First-principles data

Crystal & Symmetry & Case & Functional & Remark & Result & measured \\
\hline
orthorhombic NbZr6N8 & Amm2, orthorhombic & non-spin-polarized & r²SCAN & - & theoretical electronic band gap 0.00 eV & - \\
orthorhombic MgCaSi & Pnma, orthorhombic & - & r²SCAN & - & ρ 2.25 g/cm³; signed distance to the hull of all other phases (positive above) -80 meV/atom; crystal binding energy relative to isolated atoms 3.33 eV/atom & - \\
α-LaB3O6 & - & - & HSE & - & theoretical electronic band gap 7.40 eV & - \\
hexagonal WSc2B6 & P6/mmm, hexagonal & - & r²SCAN & - & atomic volume 9.3 Å³ per atom & - \\
Zn3MoO6 & R3 & - & r²SCAN & - & theoretical electronic band gap 2.09 eV & - \\
orthorhombic PdRb2TeS & Imm2, orthorhombic & - & HSE & - & theoretical electronic band gap 1.63 eV & - \\
GeBO3 & P21/c & - & HSE & - & E_f -1.94 eV/atom & - \\
cubic FeVLiGe & F-43m, cubic & - & r²SCAN & - & ρ 6.43 g/cm³; signed distance to the hull of all other phases (positive above) 106 meV/atom; crystal binding energy relative to isolated atoms 3.90 eV/atom; electronic density of states at the Fermi level N(E_F) 0.13 per eV per atom & - \\
CuAgAsP3 & P21/c & - & HSE & - & theoretical electronic band gap 1.00 eV & - \\
monoclinic Be3Lu4O9 & P21/c, monoclinic & - & r2SCAN0 & without LO-TO splitting & maximum zone-center phonon frequency (no LO-TO splitting) 1179 cm^-1 & - \\
Tl3ReO6 & P-1 & - & r²SCAN & - & ρ 7.76 g/cm³; signed distance to the hull of all other phases (positive above) 77 meV/atom; crystal binding energy relative to isolated atoms 4.30 eV/atom & - \\
orthorhombic Rh3Li2Si5 & Ibam, orthorhombic & - & r2SCAN, for the best-conducting or the mean polarisation & above a zero of ε1 at 0.78 eV that is too damped to count & lowest plasmon energy (best-conducting or mean polarization) 19.47 eV & - \\
NaLi2Ga & Fm-3m & (111) surface & r²SCAN & - & specific surface energy 0.49 J m-2 & - \\
trigonal Mg7Sc3N2 & P-3m1, trigonal & - & r²SCAN & - & E_f -0.73 eV/atom & - \\
trigonal Sc12C5S7 & P-31m, trigonal & - & r²SCAN & - & modulus of rigidity (G) 93 GPa; tensile modulus 224 GPa & - \\
cubic Ru6Zr2B(111) & Fm-3m, cubic & - & GGA-PBEsol & - & specific surface energy 2.71 J m-2 & - \\
tetragonal AlMg2LiS4 & I-4, tetragonal & temperature: 300 & Boltzmann equation in PET-MAD, on a structure that the potential relaxed and DFT didn't & - & coherence fraction κ_C/κ_L at 300 K (MLIP, BTE) 0.57 %; fractional four-phonon scattering rate Γ_4/Γ_tot of heat-carrying phonons at 300 K from the Boltzmann transport equation (BTE) using an ML interatomic potential 8.2 %; MLIP-BTE mean free path Λ_50 at 50% thermal conductivity accumulation at 300 K 103.8 nm; aa component of the lattice thermal conductivity tensor at 300 K (phonon Boltzmann equation, ML interatomic potential) 20.40 W m-1 K-1; MLIP-based phonon thermal conductivity in the b direction at 300 K from Boltzmann transport theory 20.40 W m-1 K-1; lattice contribution to the c-axis thermal conductivity at 300 K from Boltzmann transport theory with a machine learning potential (MLP) 17.84 W m-1 K-1 & - \\
orthorhombic Ni2SeO3F2 & Pnma, orthorhombic & - & r2SCAN+U & - & theoretical lowest direct bandgap 3.92 eV & - \\
orthorhombic GdB3O6 & Ibam, orthorhombic & - & r²SCAN & the magnetic order is undecided & maximum local magnetic moment 6.90 μ_B; magnetic polarization J 0.00 T; E(lowest non-FM order) − E(FM) 0.0 meV per magnetic atom & - \\
tetragonal Cu3ScLa2Sb4 & I-42d, tetragonal & - & r²SCAN & - & atomic volume 22.9 Å³ per atom & - \\
tetragonal TaP & I41md, tetragonal & temperature: 300 & Boltzmann equation in r2SCAN & without scattering by electrons; metallic, and in good metals electrons carry most of the heat; the lattice part leaves out scattering by electrons, so may be too high & κ_l,avg (300 K, phonon BTE, r2SCAN) 163.90 W m-1 K-1; lowest principal lattice thermal conductivity at 300 K from the phonon Boltzmann equation with r2SCAN force constants 86.21 W m-1 K-1; max/min LTC anisotropy at 300 K (DFT-r2SCAN + BTE) 2.35 & - \\
Bi2Te3 & P-3m1 & - & vdW-DF-cx & - & theoretical lowest direct bandgap 0.47 eV & Bi2Te3 (R-3m): smallest direct gap = 0.18 eV \\
SiAs5 & P2/m & - & HSE & - & theoretical lowest direct bandgap 1.00 eV; theoretical E_g^SOC 0.90 eV & - \\
triclinic VGaBe2O6 & P-1, triclinic & - & r²SCAN & - & E_f -2.48 eV/atom & - \\